First-principles data

Crystal	Symmetry	Case	Method	Remark	Result
SiCl3	R-3	+0.75% shear strain between [1-100] and [11-20]	rev-vdW-DF2	doubtful	orientationally averaged effective hole mass (harmonic average) 2.388 m₀
ordered Cs₀.₅K₁.₅S	Ibam, no. 72	-	vdW-DF-C09	doubtful	orientationally averaged effective hole mass (harmonic average) 3.958 m₀
K₄OBr₂	I4/mmm, no. 139	+1% axial strain in the [110] direction	r2SCAN meta-GGA	doubtful	orientationally averaged effective hole mass (harmonic average) 1.613 m₀
PbCO₃	Pmmn, no. 59	at p = 2 GPa	rev-vdW-DF2	doubtful	orientationally averaged effective hole mass (harmonic average) 2.649 m₀
Ga2TeSe	P63mc	-	TASK	-	orientationally averaged effective hole mass (harmonic average) 0.360 m₀
IrSbTe	P2₁3, no. 198	under biaxial strain of +1% in the (111) plane	TM	-	orientationally averaged effective hole mass (harmonic average) 0.275 m₀
Li₂MnSiSe₄	I4̄2m, no. 121	-	MS2	doubtful	orientationally averaged effective hole mass (harmonic average) 1.889 m₀
MgZrO3	P4mm	-	rev-vdW-DF2	doubtful	orientationally averaged effective hole mass (harmonic average) 1.574 m₀
LuInO₃ (lutetium indium oxide)	Cmc2₁, no. 36	-	r2SCAN+D3(BJ)	doubtful	orientationally averaged effective hole mass (harmonic average) 1.623 m₀
Cd3Zn3Se5Te	P3m1	-0.8% biaxial strain in the (0001) plane	MS-PBEl	-	orientationally averaged effective hole mass (harmonic average) 0.279 m₀; strain energy 0.888 meV/atom; average in-plane stress (tensile positive) -0.691 GPa
C₁₀Br₈N₂	P2₁/c, no. 14	at p = 1 GPa	rVV10	doubtful	orientationally averaged effective hole mass (harmonic average) 2.700 m₀
rhombohedral CdSnO₃	-	-2.4% axial strain in the [11̄00] direction	r2SCAN+D3(BJ)-ATM	doubtful	orientationally averaged effective hole mass (harmonic average) 2.555 m₀